DFT results

B-Ta2O5 (C2/c), Ir substituting for Ta, 25% Ir by r²SCAN+D3(BJ) -> total spin magnetic moment of the cell 2 μB, largest local spin magnetic moment μ_spin 0.880 μB
trigonal Ge2As2Te5 (No. 164), Re on the Ge site (Re_{Ge}), 25% Re substitution by TASK (remark: doubtful: the moment doesn't fit the electron count, so bands are partly filled on this k-mesh) -> total spin magnetic moment of the cell 1.214 μB, largest local spin magnetic moment μ_spin 1.813 μB
trigonal Ag2SrSeTe (No. 156), neutral Sr vacancy defect (Vac_{Sr}), 30-atom supercell by PBEsol (remark: doubtful) -> total spin magnetic moment of the cell 0.028 μB
brownmillerite Al2Ca2O5, Rh on the Al site (Rh_{Al}) (4-fold site), 1-in-8 replacement by LDA -> total spin magnetic moment of the cell 2 μB, largest local spin magnetic moment μ_spin 1.186 μB
tetragonal ZnCd2Mg2Te5 (No. 119), In on the Cd site (In_{Cd}), 25% In substitution by PBEsol (remark: doubtful) -> total spin magnetic moment of the cell 0.250 μB, largest local spin magnetic moment μ_spin 0.057 μB
PtSn2Hf2Se10, As on the Se site (As_{Se}) (site 3 of 10) in a sheet, 5% As substitution by PBEsol (remark: doubtful) -> total spin magnetic moment of the cell 0.255 μB, largest local spin magnetic moment μ_spin 0.034 μB
C40 CrSi2 (P6222), Te substituting for Si, 1 in 18 by r²SCAN+rVV10 -> total spin magnetic moment of the cell 2 μB, largest local spin magnetic moment μ_spin 0.670 μB
H6AlO4I (C2/c), Hg substituting for Al, 1 in 4 by LDA -> total spin magnetic moment of the cell 1 μB, largest local spin magnetic moment μ_spin 0.191 μB